Simulation summary

MnGeO2 (P21) was studied in hybrid DFT (HSE06), where its largest magnitude of the magnetisation integrated over one Mn-centred atomic sphere equals 4.03 μ_B. Within hybrid DFT (HSE06), CsRu2O8 (R-3m) is found to have a largest magnitude of the magnetisation integrated over one Ru-centred atomic sphere of 0.20 μ_B.